CaPtPb$_2$O$_6$ (space group No. 65) was studied in LDA (remark: doubtful), where its near-Fermi-level density of states (DOS, window half-width ≈ 0.2 eV) equals 0.288 states/eV per atom.

Within r2SCAN+SOC, In4AsSb3 (space group P3m1) is found to have a near-Fermi-level density of states (DOS, window half-width ≈ 0.2 eV) of 0.025 states/eV per atom.